crystal  symmetry  functional  result
CaIr2Ge2  I4/mmm  r²SCAN+rVV10  calculated energy band gap 0.0 eV
CH  P-3m1  r²SCAN  mean atomic volume 7 A^3/atom